1. SnMg2GeO6 (R3), (11-20) in-plane biaxial strain of +2%, no out-of-plane cell relaxation: PBE+D3(BJ) strain energy per atom 9.325 meV/atom, mean biaxial stress (tension positive) 6.679 GPa
2. In5N2P2As (I-4m2), +2% biaxial strain in the (001) plane: PET-OMAD-S (machine-learned potential) strain energy per atom 5.189 meV/atom, mean biaxial stress (tension positive) 1.895 GPa
3. Ga2InScO6 (P-3m1), (0001) in-plane biaxial strain of +2%, no out-of-plane cell relaxation: PET-MAD-S 1.6 (machine-learned potential) strain energy per atom 11.89 meV/atom, mean biaxial stress (tension positive) 8.082 GPa
4. MgGeN2 (R3m), +2% isotropic strain within the (0001) plane: PET-OMAD-S (machine-learned potential) strain energy per atom 9.449 meV/atom, mean biaxial stress (tension positive) 5.995 GPa
5. TaGeSi (I4mm), uniaxial strain ε = -2% along [110]: PET-OMat-S (machine-learned potential) strain energy per atom 6.131 meV/atom, uniaxial stress (tension positive) -6.471 GPa
6. Al3Ga3NP5 (Cm), uniaxial strain ε = +2% along [010]: MACE-MPA-0+D3(BJ) (machine-learned potential) strain energy per atom 2.501 meV/atom, uniaxial stress (tension positive) 2.140 GPa
7. Bi4CdZnO12 (Pm), +0.8% isotropic strain within the (100) plane: PET-OMat-S+D3(BJ) (machine-learned potential) strain energy per atom 0.870 meV/atom, mean biaxial stress (tension positive) 1.212 GPa
8. NbBiZn2N4 (Pm), -0.75% isotropic strain within the (010) plane: PBEsol strain energy per atom 1.138 meV/atom, mean biaxial stress (tension positive) -1.661 GPa
9. Ni2In3 (P-3m1), +2% biaxial strain in the (0001) plane, other dimensions held: PET-OMat-S (machine-learned potential) strain energy per atom 8.916 meV/atom, mean biaxial stress (tension positive) 3.722 GPa
10. zinc-blende FeN, uniaxial strain ε = -1.6% along [110]: PET-OMat-S (machine-learned potential) strain energy per atom 1.371 meV/atom, uniaxial stress (tension positive) -2.808 GPa
11. Mg3ZnO4 (P4/mmm), -1.2% uniaxial strain along [001]: PBE strain energy per atom 0.987 meV/atom, uniaxial stress (tension positive) -2.569 GPa
12. BaSrAl7Ge (P4mm), +3% biaxial strain in the (001) plane: PET-OMat-S (machine-learned potential) strain energy per atom 8.848 meV/atom, mean biaxial stress (tension positive) 1.695 GPa
13. NbLiO3 (Pna21), (001) in-plane biaxial strain of +2.4%, no out-of-plane cell relaxation: RPBE (remark: doubtful: it includes the strain energy of another functional's geometry) strain energy per atom -11.44 meV/atom
14. Ti8CN3 (C222), +1.2% biaxial strain in the (001) plane: GFN1-xTB (tight binding) strain energy per atom 3.125 meV/atom, mean biaxial stress (tension positive) 3.131 GPa
15. NiCoSi4 (P4/mmm), uniaxial strain ε = -0.75% along [100]: GFN1-xTB (tight binding) strain energy per atom 0.294 meV/atom, uniaxial stress (tension positive) -0.831 GPa
16. AlGa5As6 (Cm), +1% isotropic strain within the (001) plane: GFN1-xTB (tight binding) strain energy per atom 1.375 meV/atom, mean biaxial stress (tension positive) 0.935 GPa
17. ZnCd3S4 (Pm), +1% isotropic strain within the (001) plane: PET-MAD-S 1.6 (machine-learned potential) strain energy per atom 1.537 meV/atom, mean biaxial stress (tension positive) 1.026 GPa
18. wurtzite CdSe (P63mc), (0001) in-plane biaxial strain of +1.6%, no out-of-plane cell relaxation: bond-order (force field) strain energy per atom 5.241 meV/atom, mean biaxial stress (tension positive) 1.834 GPa
19. BiSbTe3 (P2/m), uniaxial strain ε = +1% along [010]: PBE+D3 (remark: doubtful) strain energy per atom 0.550 meV/atom
20. Ti3Sr4O10 (I4/mmm), uniaxial strain ε = +1.6% along [100]: rigid-ion Morse (force field) strain energy per atom 1.535 meV/atom, uniaxial stress (tension positive) 2.354 GPa
21. Zn5Se2Te3 (R3m), -3.6% biaxial strain in the (0001) plane, other dimensions held: PBEsol strain energy per atom 30.87 meV/atom, mean biaxial stress (tension positive) -5.615 GPa
22. scheelite WCaO4, (001) in-plane biaxial strain of -3%, no out-of-plane cell relaxation: PBE (remark: doubtful) strain energy per atom 16.80 meV/atom
23. Ga2TeSe, sheet, uniaxial strain of -1% in the sheet plane, transverse to the shortest primitive vector: SevenNet-l3i5+D3(BJ) (machine-learned potential) strain energy per atom 0.369 meV/atom, 2D uniaxial stress σ (positive in tension) -0.353 N/m
24. MoW2HfN4 (P-6m2), uniaxial strain ε = +1% along [0001]: SevenNet-l3i5 (machine-learned potential) strain energy per atom 1.816 meV/atom, uniaxial stress (tension positive) 5.479 GPa